Simulation summary

AlIrF6 (R-3, no. 148) was studied in GW (G0W0@HSE06), where its computed lowest direct band-gap energy E_dir equals 7.027 eV.
Within evGW0@r2SCAN, NaC (Immm, no. 71) is found to have a computed lowest direct band-gap energy E_dir of 6.420 eV.
Within sX-LDA, AlLuH6 (R-3m, no. 166) is found to have a computed lowest direct band-gap energy E_dir of 3.405 eV.
CsCdBiBr6 (P312) was studied in WC (remark: doubtful: it relaxed to a cell whose proportions differ from the given one's by over 8%), where its computed lowest direct band-gap energy E_dir equals 3.178 eV.
TiHf2SSe5 (P3m1, no. 156) (+0.5% biaxial strain parallel to (0001)) was studied in r2SCAN+D3(BJ), where its computed lowest direct band-gap energy E_dir equals 0.405 eV.
Within DD-r2SCANH, CO2 (Pbcn, no. 60) (under 1.5 GPa pressure) is found to have a computed lowest direct band-gap energy E_dir of 11.79 eV.
CdAsP (C2) (on the lattice of CdSbP) was studied in HSE06, where its computed lowest direct band-gap energy E_dir equals 1.525 eV.
Within mBJ+SOC, tetragonal zircon BiVO4 (I41/amd) (+1.2% biaxial strain in the (001) plane) is found to have a computed lowest direct band-gap energy E_dir of 2.939 eV.
AuGaCl4 (P-1) (on the lattice of HgGaCl4) was studied in HSEsol, where its computed lowest direct band-gap energy E_dir equals 3.443 eV.
Within HSE06, brookite TiO2 (Pbca, no. 61) (+1.5% [100] uniaxial strain) is found to have a computed lowest direct band-gap energy E_dir of 3.763 eV. In the lab, unstrained TiO2 (brookite, Pbca) shows a band gap of 3.0 eV.
Within r2SCANh, PdS2O5 (C2/c, no. 15) (+2.4% biaxial strain parallel to (010)) is found to have a computed lowest direct band-gap energy E_dir of 2.068 eV.
CClN (I4mm) (at 1.5 GPa) was studied in BLYP+D3, where its computed lowest direct band-gap energy E_dir equals 4.582 eV.
Within HSE06+D3(BJ), C24H12B2N4S4 (P-1) (at 2 GPa) is found to have a computed lowest direct band-gap energy E_dir of 1.208 eV.
Within HSE06, Sn7SSe5Te (R3m, no. 160) (lattice parameters set to Pb7SSe5Te values) is found to have a computed lowest direct band-gap energy E_dir of 0.504 eV.
PS2 (C2, no. 5) was studied in LAK, where its computed lowest direct band-gap energy E_dir equals 2.670 eV.
Within GW (G0W0@r2SCAN), Cd2Zn3Se3Te2 (R3m) (at 0.5 GPa) is found to have a computed lowest direct band-gap energy E_dir of 1.011 eV.
Within HSE06+D3(BJ), Bi3S3O2 (I4/mmm, no. 139) is found to have a computed lowest direct band-gap energy E_dir of 0.849 eV.
Within OFR2, SnO2 (Pnma, no. 62) is found to have a computed lowest direct band-gap energy E_dir of 1.323 eV. Experimentally, SnO2 (P42/mnm) has a band gap of 3.5 eV (n-type electrode).
Within PBEsol+D3(BJ), HAlSO5 (C2/c, no. 15) is found to have a computed lowest direct band-gap energy E_dir of 6.244 eV.
Within sX-LDA, Li6PO5Cl (F-43m) is found to have a computed lowest direct band-gap energy E_dir of 6.772 eV.
Within GW (G0W0@PBEsol), PtHf2S2Se4 (Cm, no. 8) is found to have a computed lowest direct band-gap energy E_dir of 1.589 eV.
C11H7N (P21, no. 4) (under 1.5 GPa pressure) was studied in LDA, where its computed lowest direct band-gap energy E_dir equals 2.593 eV.
Ga3Fe (P42/mnm, no. 136) was studied in r2SCAN-L, where its computed lowest direct band-gap energy E_dir equals 0.796 eV.
Na2TlPTe4 (I-42m) was studied in DSH, where its computed lowest direct band-gap energy E_dir equals 1.642 eV.